PBEsol gives orthorhombic Hf3TiSi2Ge2 (Fmmm, #69) a density of states within about 0.4 eV of the Fermi energy of 0.546 states/eV per atom.
RPBE gives cubic ZnNiCr4Se8 (F-43m, #216) (remark: doubtful) a net magnetization of 0.72 μB per atom.
PET-OMat-S (machine-learned potential) predicts that rhombohedral Fe4CoNi2 (R-3m, #166) has a Voigt–Reuss–Hill shear modulus of 47.88 GPa, a Young's modulus (Voigt–Reuss–Hill average) of 131.1 GPa, a C11 of 284.8 GPa, a C12 of 129.5 GPa, a C13 of 83.93 GPa and a C33 of 332.1 GPa.
LDA gives a (010)-oriented film of TaMo (film thickness ~9 Å, {110}-oriented with respect to the parent cubic axes, Nb in place of the outermost Ta) a computed Eg of 0.00 eV.